{"compound": "Sc3Al2AgSe8", "space_group": "R3m", "method": "HSE06 hybrid DFT", "remark": "without LO-TO splitting", "highest optical phonon frequency at Γ [1/cm]": 339}
{"compound": "V₂NbTaO₁₀", "space_group": "Amm2, orthorhombic", "method": "HSE06 hybrid DFT", "mean atomic volume [Å³/atom]": 15.3}
{"compound": "Sb₄Se₄ICl₃", "space_group": "Cm, monoclinic", "method": "MACE-MPA-0+D3(BJ) (machine-learned potential)", "ΔE_f [eV/atom]": -0.57}
{"compound": "GaIrSr₂", "space_group": "R3m, rhombohedral", "method": "GAM", "mean atomic volume [Å³/atom]": 33.3}
{"compound": "ZnLi₂BrCl₃", "space_group": "Cm, monoclinic", "method": "r2SCAN meta-GGA", "average electronic part of the relative permittivity": 2.671, "n_avg (long-wavelength limit, mean over directions)": 1.634}
{"compound": "LuNi4Al", "space_group": "F-43m", "method": "r2SCAN+rVV10", "mean atomic volume [Å³/atom]": 12.9}
{"compound": "AlGaN₂", "space_group": "Pmn2₁, orthorhombic", "method": "DFT-LDA", "computed minimum direct band gap [eV]": 3.064}
{"compound": "Zr₂Y", "space_group": "R-3m, rhombohedral", "method": "HISS+SOC", "computed bandgap energy [eV]": 0.00}
{"compound": "Sb₄Se₄BrCl₃", "space_group": "P3m1, trigonal", "method": "HSE06+D3", "calculated density [g/cm^3]": 4.707, "avg. NN distance r_NN [angstrom]": 2.783, "cell length a [angstrom]": 7.975, "lattice constant c [angstrom]": 6.335, "average distance from Cl to its 3 nearest neighbors [angstrom]": 2.857, "average distance from Br to its 3 nearest neighbors [angstrom]": 2.998}
{"compound": "Ga₂Cs₂As₂O", "space_group": "C2/m, monoclinic", "method": "mTASK", "remark": "doubtful", "m_e* [m₀]": 0.33}
{"compound": "MgAg2SiTe4", "space_group": "I-42m", "system": "-3% biaxial strain in the (100) plane, other dimensions held", "method": "r2SCAN meta-GGA", "strain energy E_s [meV atom⁻¹]": 17.58, "average in-plane stress (tensile positive) [GPa]": -3.203}
{"compound": "La2Ag2O5", "space_group": "C2/m", "system": "at 8 GPa", "method": "PET-OMAD-S (machine-learned potential)", "mean atomic volume [Å³/atom]": 13.8}
{"compound": "HfZn₂O₄", "space_group": "C2/m, monoclinic", "method": "r2SCAN meta-GGA", "remark": "without LO-TO splitting", "highest optical phonon frequency at Γ [1/cm]": 737}
{"compound": "GaIn₄PAs₄", "space_group": "Imm2, orthorhombic", "system": "uniaxially strained by -2.4% along [010]", "method": "r2SCAN+SOC", "mean atomic volume [Å³/atom]": 26.4}
{"compound": "Ta7Pt", "space_group": "I4/mmm", "method": "MS1", "ΔE_f [eV/atom]": -0.22}
{"compound": "TaSnPtS6", "space_group": "Cm", "method": "BEEF-vdW", "ΔE_f [eV/atom]": -0.57}
{"compound": "Pd₂Si", "space_group": "P4/nmm, tetragonal", "method": "PET-OMat-S (machine-learned potential)", "elastic stiffness coefficient c44 [GPa]": 33.08, "ν_VRH": 0.377, "polycrystalline longitudinal elastic wave velocity v_l [km/s]": 4.951, "polycrystalline transverse sound velocity [km/s]": 2.199, "Debye temperature (elastic) [K]": 300.4, "lab value": "Pd2Si (P-62m): Debye temperature 337 K (calorimetric, low-temperature specific heat)"}
{"compound": "TaTiAl", "space_group": "P4/nmm, tetragonal", "method": "MACE-MPA-0 (machine-learned potential)", "shear modulus (VRH average) [GPa]": 49.87, "E_VRH [GPa]": 132.6, "elastic stiffness coefficient c11 [GPa]": 154.9, "elastic stiffness coefficient c12 [GPa]": 114.8, "elastic stiffness coefficient c13 [GPa]": 98.40, "elastic stiffness coefficient c33 [GPa]": 251.3}
{"compound": "Ga₂NP", "space_group": "R3m, rhombohedral", "system": "+3% biaxial (0001) strain at constant perpendicular cell length", "method": "SevenNet-0 (machine-learned potential)", "strain energy E_s [meV atom⁻¹]": 14.92, "average in-plane stress (tensile positive) [GPa]": 4.683}
{"compound": "SnZnF₆", "space_group": "R-3, rhombohedral", "method": "DFT (PBEsol)", "remark": "without LO-TO splitting", "highest optical phonon frequency at Γ [1/cm]": 596}
{"compound": "vacancy-ordered double perovskite PtRb₂Cl₆", "space_group": "Fm-3m, cubic", "method": "r2SCAN meta-GGA", "lowest optical-branch frequency at the BZ center (negative for an imaginary mode) [1/cm]": 52.23}
{"compound": "ZnCaBaCs₂Se₄", "space_group": "Cm, monoclinic", "method": "PET-OMAD-S (machine-learned potential)", "shear modulus (VRH average) [GPa]": 8.33, "E_VRH [GPa]": 21.42, "maximum phonon frequency at Γ (simulation cell) [1/cm]": 258.6, "ΔH_mix relative to Cs₂BaZn₂Se₄ (C2/m) and Cs₂BaCa₂Se₄ (C2/m) [meV atom⁻¹]": 7.000, "ν_VRH": 0.286, "polycrystalline longitudinal elastic wave velocity v_l [km/s]": 2.532}
{"compound": "AlLiS₂", "space_group": "P6₃/mmc, hexagonal", "method": "r2SCAN+D4", "m_e* [m₀]": 0.51}
{"compound": "GaAl₄Pt", "space_group": "P4/mmm, tetragonal", "method": "rev-vdW-DF2", "mean atomic volume [Å³/atom]": 17.9}